Calculated properties

When a Ni atom occupying an Al lattice site (Ni(Al)) in AlN (charge +1, spin 1, about C3v symmetry, nucleus: N with 1 Ni at 1.89 Å and 3 Al at 1.90 to 1.94 Å, 1.89 Å from the atom with the most spin, mean of 3 alike) is calculated with DD-PBE0 on HSE06 geometries (remark: may be spin-contaminated), the isotropic ¹⁴N hyperfine coupling a is 10.9 MHz, the axial ¹⁴N hyperfine coupling b (A∥ = a + 2b) is 4.40 MHz, the quadrupole coupling eQVzz/h of ¹⁴N is 1.82 MHz and the net spin on the atom (in its Voronoi cell) is 0.199 electrons.